hexagonal niobium diboride [P6/mmm, hexagonal], Cl_i defect, most stable site, Cl next to 1 B / r2SCAN (remark: the real crystal is probably full of vacancies, unlike this ideal one) / minimum Cl-B distance: 1.73 Å / shortest distance from Cl to any B site of the undistorted host lattice: 1.17 Å